Calculated properties

[PBE] rhombohedral Y2Fe2Ni15 (R-3m): maximum local moment m_max = 2.71 Bohr magnetons, magnetic polarization J = 0.57 T, Fermi-level spin polarization magnitude = 64 %, ferromagnetic stabilization energy relative to the lowest competing magnetic order = 36 meV per magnetic atom
[PBE] rhombohedral MgAlCr2O6 (R3): maximum local moment m_max = 1.98 Bohr magnetons, magnetic polarization J = 0.00 T, ferromagnetic stabilization energy relative to the lowest competing magnetic order = -3 meV per magnetic atom